PET-OMat-S (machine-learned potential) run on Ba1 Se3 Sm2 [P-3m1] finished: lowest zone-center optical phonon frequency (negative if imaginary) = 71.78 1/cm
MACE-MPA-0 (machine-learned potential) run on B1 C1 Nb4 Si2 [P312] finished: lowest zone-center optical phonon frequency (negative if imaginary) = 95.90 1/cm